First-principles data

At the transition-state theory on HSE06-D3(BJ)//r²SCAN+rVV10 level, the etch step (*O)Si(OH)3 + H2O(g) + NH3(g) → *OH + NH3(g) + Si(OH)4(g) (H2O breaking the last Si-O back bond, with NH3 as the proton's relay; once the site has reacted with 2 H2O) on a-SiO2 surface with OH coverage of 4.1 nm⁻² (initial coordination shell of the reacting Si: 4 O at 1.60, 1.61, 1.63 and 1.64 Å, scissile bond 1.63 Å, supercell area 1.45 nm²) (remark: r2SCAN+rVV10 missed its lab check on barriers; a higher saddle may lie on the way; one patch of a glass that a learned potential made; one site of one small amorphous model; the products lie above the transition state; the reference surface relaxed to a lower form; the surface is metastable, as it has a lower form) shows a decadic logarithm of the barrier-crossing rate constant in s⁻¹ from the adsorbed state at 25 °C of -11.1, a decadic logarithm of the barrier-crossing rate constant in s⁻¹ from the adsorbed state at 250 °C of -1.2 and a decadic logarithm of the barrier-crossing rate constant in s⁻¹ from the adsorbed state at 600 °C of 4.1.
According to HSE06+D3(BJ), an O dangling bond (backed by two Al) with added H near the interface of amorphous Al2O3 on monolayer MoS2 (1.3 Å into the amorphous Al2O3 from interface 1) (remark: one site in one model; a lower structure may be missing; not checked against measurements) has a binding energy with respect to atomic H (positive = exothermic binding), q = 0 → 0 of 5.11 eV.
According to LAK on r²SCAN geometries, an O atom (bonded to 3 In and 1 Ga; 2.49 Å from the defect) at an O vacancy holding two H (charge 0; as two H on metals; the missing O was bonded to 3 In and 1 Zn; nearest metals In at 2.1 Å, In at 2.1 Å, Zn at 2.3 Å, In at 2.5 Å and Zn at 2.9 Å) in amorphous In-Ga-Zn oxide (In:Ga:Zn = 3:1:1) (remark: such values missed their lab check; a learned potential made the glass) has a ¹⁷O quadrupole coupling C_Q (eQV_zz/h) of 1.67 MHz.
According to r²SCAN+rVV10, an Os adatom on bare InP(110) (remark: a lower site may have been missed) has a nearest-neighbor P distance at the saddle point of the minimum-barrier hop of 2.16 Å, a hTS of the easiest hop (zero at the clean surface's outermost atom) of 1.18 Å, a QTAIM (Bader) charge at the saddle point of the lowest-barrier hop of -0.24 e and an abs(ms) of the adatom from Hirshfeld partitioning, saddle point of the lowest-barrier hop of 1.83 μB.
According to r²SCAN on rescaled PBEsol geometries, a free-standing 1.84 nm thick (110) film of Co (space group Fm-3m) (thickness of 15 atomic planes) (remark: this method missed its lab check on elements' work functions) has a Φ of 4.55 eV.
At the harmonic transition-state theory on RPBE//rev-vdW-DF2 level, the reaction Cu(hfac)(vtms)* → Cu(vtms)* + hfac* on Al/Cu-terminated η2-CuAl(001) (axes b < c < a) (hfac: hexafluoroacetylacetonate, vtms: vinyltrimethylsilane, SiC5H12) (remark: it probably has a faster way to split) shows a log10 k_fwd (s⁻¹) at 200 °C of 12.2, a log10 k_fwd (s⁻¹) at 300 °C of 12.2, a log10 k_fwd (s⁻¹) at 400 °C of 12.3, a log10(k_rev/s⁻¹) at 300 °C, per site at unit coverages of 6.9 and a log10 of the probability of reaction per surface impingement from the gas at 300 °C of 0.0.
At the r²SCAN on r²SCAN+rVV10 geometries level, a slab model of the orthorhombic Pca21 ZrO2 (100) surface (free-standing, 6 cation layers) (bare slab, in-plane cell relaxed, areas taken before relaxation, polar axis [001]) (remark: not checked against measurements; the film left that phase as it relaxed, and what it became depends on the search) shows a surface excess energy per unit area relative to the parent crystal, averaged over both sides of 0.986 J/m² and a relative energy ΔE referenced to monoclinic P21/c bulk of 314.0 meV per cation.
At the optB88-vdW//rev-vdW-DF2 level, CH3CHO adsorbed on the Ni(111) surface (remark: the same calculation in rev-vdW-DF2 missed its lab check) shows an adsorption energy, with more negative values meaning stronger binding of -0.90 eV and a formation energy relative to CH4(g), H2O(g) and H2(g) of 1.59 eV.
At the LAK on r²SCAN geometries level, a Ga atom (bonded to 5 O; 3.84 Å from the defect) at an O vacancy (charge +2; the missing O was bonded to 1 In and 2 Ga; nearest metals Ga at 2.1 Å, Ga at 2.3 Å, In at 3.2 Å, In at 3.4 Å and Ga at 3.5 Å) in amorphous mixed oxide of indium, gallium and zinc in the atomic proportions 1:2:1 (remark: such values missed their lab check; a learned potential made the glass; the structure isn't a minimum in HSE06; includes a lasting rearrangement of the glass) shows a ⁷¹Ga quadrupole coupling C_Q (eQV_zz/h) of -18.0 MHz.
According to harmonic transition-state theory on rev-vdW-DF2, the elementary step Ir(CH2CHCH2)(CO)3* → Ir(CH2CCH2)(CO)3* + H* on NH-covered Ir(211) with 7.7 preadsorbed NH per nm² (A = 1.82 nm²) (remark: this method missed its lab check on clean surfaces' barriers; the barrier may be far too high, as the path may not begin at the reactant's lowest pose; may be too fast, as any rise to the separated fragments isn't counted) has a base-10 logarithm of the reaction probability per incident gas molecule at 300 °C, if not blocked by the layer of 0.0.
According to r²SCAN, the Zr–Ca complex (ZrHf–CaHf) in monoclinic HfO2 (q = -2) (remark: such values missed their lab check) has an initial-state ΔBE(O 1s) vs. defect-free crystal (single atom at r = 0.7 Å from defect center) of -0.95 eV, an initial-state ΔBE(O 1s) vs. defect-free crystal (single atom at r = 2.4 Å from defect center) of -0.85 eV, an initial-state O 1s core-level binding-energy shift relative to the perfect crystal (single atom 2.5 Å from the defect center, lower value of the 2 inequivalent sites at that distance) of -0.94 eV, an initial-state ΔEB(O 1s) w.r.t. perfect crystal (one atom at r = 2.5 Å from defect center, higher-valued of 2 site types at this r) of -0.37 eV, an initial-state ΔBE(O 1s) vs. defect-free crystal (single atom at r = 2.9 Å from defect center) of -0.31 eV and an initial-state ΔBE(O 1s) w.r.t. perfect crystal (one atom at r = 3.0 Å from defect center, 3rd highest value of 3 site types at this r) of -0.80 eV.
At the PBEsol level, the band of the Si-H stretch of SiH bonded to three Si (the higher in wavenumber of 2 such; one mode per cell) at the reacting site after the step Si-H* + Hf(MeCp)2Me(OMe) → Si-Hf(MeCp)2(OMe)* + CH4 on H-passivated Si(100)-2×1 surface made up of H–Si–Si–H dimers (simulation cell of 1.2 nm²) (remark: not checked against measurements; the product may have lower forms) shows an IR intensity per cell with the field normal to the surface of 6.1 km/mol.